| crystal | symmetry | system | method | result |
|---|---|---|---|---|
| BaPt4Si4 | I4/m | (100) surface, 4.2 Å film | DFT-r2SCAN | specific surface energy 1.2 J/m^2 |
| IrGeP | Pmn2_1 | - | DFT-r2SCAN | formation energy -0.5 eV atom⁻¹ |